Simulation summary

tetragonal Pd7 Sb2 Te2 Zn1 (I4/mmm)
functional: r²SCAN
first-neighbor distance r(Pd–Sb): 2.61 angstrom
first-neighbor distance r(Pd–Te): 2.70 angstrom
Pd–Pd nearest-neighbor distance: 2.75 angstrom
first-neighbor distance r(Pd–Zn): 2.75 angstrom

hexagonal lanthanum lead iodide La₅Pb₃I (P6₃/mcm)
functional: r²SCAN
first-neighbor distance r(La–I): 3.27 angstrom
first-neighbor distance r(La–Pb): 3.34 angstrom

ScPtSn (P-62m)
functional: r²SCAN
first-neighbor distance r(Pt–Sn): 2.72 angstrom
first-neighbor distance r(Sc–Pt): 2.92 angstrom

NiRhSn (P4/nmm)
functional: r²SCAN
first-neighbor distance r(Ni–Sn): 2.56 angstrom
first-neighbor distance r(Rh–Sn): 2.60 angstrom